We ran r2SCAN meta-GGA on a Hg₃Ho(10-11) slab (P6₃/mmc) (outermost layer 2 Hg, subsurface HoHg) and found that its surface energy σ is 0.79 J/m².

We ran r2SCAN meta-GGA on the (110) surface of Zn4P6N12S (I-43m) (ending in half a plane of P over 2 N, from the bulk band edges) and found that its conduction band minimum below the vacuum level is 2.47 eV.

We ran r2SCAN meta-GGA on a BaNH₁₁B₂(101) slab (Pnma) (outermost layer 2 H, subsurface a half layer of H and H) and found that its offset of occupied surface levels above the VB edge is 0.48 eV, its E_CBM − ESS (lowest unoccupied surface state) is 0.47 eV and its direction-averaged surface stress (tensile positive) is 0.0 N/m.

When a random solid solution of Ni₂Si₀.₈₇₅Ge₀.₁₂₅O₄ (Fd-3m) is calculated with r2SCAN+U, the V/N is 9.4 A^3/atom.

We ran r2SCAN+rVV10 with HSE06 band edges on a N atom occupying a Se lattice site (NSe) in BaAsSe₃ (P2₁/c) (Wyckoff 4e, x = 0.13, y = 0.19, z = 0.95) and found that its (+1/0) thermodynamic transition level above the valence band edge is 0.77 eV, its (+1/0) thermodynamic transition level below the conduction band edge is 1.65 eV, its (0/-1) thermodynamic transition level above the valence band edge is 0.87 eV and its (0/-1) thermodynamic transition level below the conduction band edge is 1.54 eV.

When a Eu atom occupying a Ca lattice site (EuCa) in CaBa₂Te₃ (P-3m1) (at the defect's most favorable μ limit) is calculated with r2SCAN+rVV10 with HSE06 band edges, the energy of formation for net charge +1 with the electron chemical potential at the VBM is -0.61 eV and the energy of formation for net charge 0 with the electron chemical potential at the VBM is -0.05 eV.

When a Mo₃Y₂O₁₂(001) slab (Pba2) (outermost layer O, subsurface Mo and O, from the bulk band edges) is calculated with r2SCAN meta-GGA, the conduction band minimum below the vacuum level is 5.18 eV.

We ran r2SCAN meta-GGA on the (001) surface of Sc2Mn2GeSiC (Cm) (ending in Si over Sc) and found that its work function φ is 4.42 eV.

We ran r2SCAN+U on a learned potential's paths on F migration by the vacancy mechanism in Fe(SO4)F (C2/c) (charge: -1, path: the easiest) and found that its Em is 2.70 eV.

We ran HSE06 hybrid DFT on Ca migration by the vacancy mechanism in YOF (R-3m) (rhombohedral, on Y's site, paired with a vacancy of Y, charge -4) (remark: The guest and the vacancy have formal charges of one sign, so they may repel, and be kept together only by the definition) and found that its migration energy in the (0 0 1) plane is 3.15 eV and its highest TS energy among impurity hops is 2.83 eV.

We ran r2SCAN meta-GGA on a WCa₃O₆(21-34) slab (R-3) (outermost layer Ca, subsurface CaO₃, from the bulk band edges) and found that its ionisation energy is 5.62 eV.

We ran r2SCAN+U on the (010) surface of ZnNi4O5 (Immm) (ending in ZnNi4O5 over ZnNi4O5, from the bulk band edges) and found that its ionisation energy is 5.06 eV.

When Li on Mg's site in Mg2GeSe4 (Pnma) (site 4c at 0.23 0.25 0.5) is calculated with HSE06 hybrid DFT, the (+1/-1) thermodynamic transition level above the valence band edge is 0.42 eV and the (+1/-1) thermodynamic transition level below the conduction band edge is 2.01 eV.

When a vacancy on the Si sublattice (VSi) in Ga₂BaSi₂O₈ (C2/c) (8f position, fractional coordinates 0.08, 0.36, 0.52, synthesis conditions most favouring the defect) is calculated with r2SCAN with HSE06 band edges (remark: further charges may be stable), the energy of formation for net charge -4 with the electron chemical potential at the VBM is 21.12 eV.

When a Rh-on-Zn antisite defect (RhZn) in RhZnF₅ (C2/c) (at the defect's most favorable μ limit) is calculated with r2SCAN with HSE06 band edges (remark: further charges may be stable), the formation energy (EF = Eg/2) is 0.86 eV.

We ran HSE06 hybrid DFT on NbS₃ (P2₁/c) and found that its calculated 1L band gap is 1.27 eV.

We ran HSE06 hybrid DFT on a RhLaSr₃O₆(10-11) slab (R-3c) (outermost layer a half layer of Rh, subsurface O, from the bulk band edges) and found that its ionisation energy is 4.89 eV.

We ran r2SCAN meta-GGA on an ordered ZnSe₀.₅S₀.₅(11-20) slab (R3m) (outermost layer Zn₂SeS, subsurface Zn₂SeS, from the bulk band edges) and found that its conduction band minimum below the vacuum level is 3.93 eV.

We ran r2SCAN+U on a WNiCa₂O₆(010) slab (P2₁/c) (outermost layer O, subsurface O) and found that its surface energy σ is 1.19 J/m².

When the (102) surface of Pb2As3O6Br (P21/m) (ending in Pb over O) is calculated with r2SCAN meta-GGA, the outward displacement of the outermost Pb atoms relative to the slab centre is -0.41 Å.

When a Si atom occupying a Sb lattice site (SiSb) in BiBaSbO₆ (P-31c) is calculated with r2SCAN with HSE06 band edges (remark: further charges may be stable), the 0–0 transition energy for electron capture starting from charge state 0 is 1.43 eV, the structural relaxation energy after a defect of charge 0 captures an electron is 1.06 eV, the mean phonon energy ħω for electron capture at q = 0 is 55 meV, the Huang–Rhys factor (lower bound) for electron capture in the 0 charge state is 19.3 and the classical electron capture barrier for charge state 0 is 0.03 eV.

When a PrTeCl(111) slab (P4/nmm) (outermost layer Pr, subsurface Te, from the bulk band edges) is calculated with r2SCAN+rVV10 (remark: 4f levels left out), the conduction band minimum below the vacuum level is 3.83 eV.

We ran r2SCAN with HSE06 band edges on K on Cs's site in CsOH (Pnma) and found that its (0/-1) thermodynamic transition level above the valence band edge is 5.25 eV and its (0/-1) thermodynamic transition level below the conduction band edge is 0.17 eV.

We ran DD-RSH-CAM on Sb on Sn's site in LiNbO3-type ZnSnO3 (R3c) and found that its (+1/0) thermodynamic transition level above the valence band edge is 4.36 eV and its (+1/0) thermodynamic transition level below the conduction band edge is 0.01 eV.